## ordered TaAs0.5P0.5 (100) in No. 44, 6.7-Å-thick slab
r2SCAN meta-GGA results
remark: doubtful: it includes the strain energy of another functional's geometry
surface energy γ: 2.51 J m⁻²